Computed values

| Crystal | Symmetry | Case | Theory | Remark | Work of cleavage into two relaxed (1×1) surfaces [J/m^2] | Unrelaxed cleavage energy (total for both faces) [J/m^2] | Rigid-block cohesive strength estimated at the separation of maximum traction in r2SCAN [GPa] |
|---|---|---|---|---|---|---|---|
| SiC | P63mc | cleavage on the (11-20) plane, 4H polytype, cut between atomic planes 1.54 Å apart, with Si and C outermost on both sides | PBEsol on rescaled r²SCAN geometries | not checked against measurements | 5.99 | 7.38 | 56.0 |